Calculated properties

Substitutional Sr on the Ca site in CaCo3Ga2 [P6/mmm, No. 191] (site fraction 1/6) was studied in PET-OMat-S (machine-learned potential), where its substitutional energy equals 0.52 eV.